tetragonal Pt2Ni3Al5 (space group P4/mmm)
functional: rSCAN
average DOS within approximately ±0.2 eV of the Fermi level: 0.371 states/eV per atom

cubic PuSi3 (space group Pm-3m)
functional: DFT-HSE06
remark: not the ground state; doubtful
average DOS within approximately ±0.2 eV of the Fermi level: 0.414 states/eV per atom
Hill shear modulus: 54.52 GPa
Hill-averaged Young's modulus: 137.8 GPa
elastic stiffness coefficient c11: 191.7 GPa
elastic stiffness coefficient c12: 49.70 GPa
elastic stiffness coefficient c44: 45.64 GPa

Zr4TaC5 (space group I4/m)
functional: DFT-r2SCAN
average DOS within approximately ±0.2 eV of the Fermi level: 0.180 states/eV per atom
Hill shear modulus: 191.7 GPa
Hill-averaged Young's modulus: 458.8 GPa
elastic stiffness coefficient c11: 519.2 GPa
elastic stiffness coefficient c12: 123.4 GPa
elastic stiffness coefficient c13: 114.5 GPa

CrV2NbN4 (space group C2/m)
functional: DFT-r2SCAN
average DOS within approximately ±0.2 eV of the Fermi level: 0.514 states/eV per atom
spin polarization around the Fermi energy: 35.28 %
highest spin magnetic moment among all atomic sites: 2.362 Bohr magnetons

hexagonal SrZnSi (space group P-6m2)
functional: SCAN+rVV10
average DOS within approximately ±0.2 eV of the Fermi level: 0.342 states/eV per atom
Fermi velocity averaged over the Fermi surface: 4.364 10⁵ m/s

orthorhombic Ru2Ni4CoCu (space group C222), with the lattice vectors of Ru2Ir4CoCu
functional: DFT-HSE06
average DOS within approximately ±0.2 eV of the Fermi level: 0.373 states/eV per atom
spin polarization around the Fermi energy: -35.31 %
highest spin magnetic moment among all atomic sites: 2.228 Bohr magnetons

YbFeIn5 (space group P4/mmm)
functional: r²SCAN+SOC
remark: not the ground state; 4f moments left out
average DOS within approximately ±0.2 eV of the Fermi level: 0.466 states/eV per atom
highest spin magnetic moment among all atomic sites: 2.553 Bohr magnetons
largest absolute orbital contribution to an atom's magnetic moment: 0.071 Bohr magnetons

cubic NiAlGe (space group F-43m)
functional: rSCAN
average DOS within approximately ±0.2 eV of the Fermi level: 0.330 states/eV per atom
Fermi velocity averaged over the Fermi surface: 9.152 10⁵ m/s